Crystal & Case & Functional & Remark & Forward barrier from the adsorbed state [eV] & Transition-state energy relative to the separated reactants [eV] & E(TS) − E(adsorbed products) [eV] \\
\hline
hydroxylated α-quartz SiO2(10-10) with 7.6 vicinal silanols nm⁻² & etch step (*O)SiF3 + HCl(g) → *OH + SiClF3(g) (HCl breaking the last Si-O back bond; once the site has reacted with 2 HF), simulation cell of 1.31 nm² & r²SCAN+rVV10 & this method missed its lab check on barriers; a higher saddle may lie on the way & 1.42 & 0.97 & 0.96 \\